Simulation summary

Al2RhLi (space group No. 225); PBE; K_0: 118 GPa
GaScN2 (space group No. 166); PBE; softest optical mode frequency at q = 0 (negative if unstable): 126.3 cm^-1; orientationally averaged electronic relative permittivity ε_r,∞: 9.075
MnSbO3 (space group C2/c), spins alternating (100) planes; r²SCAN; total magnetic moment per atom: 0.00 μB/atom
CaSc2TiO6 (space group Imm2); PBEsol; softest optical mode frequency at q = 0 (negative if unstable): 83.38 cm^-1; orientationally averaged electronic relative permittivity ε_r,∞: 4.729; long-wavelength index of refraction (isotropic average): 2.175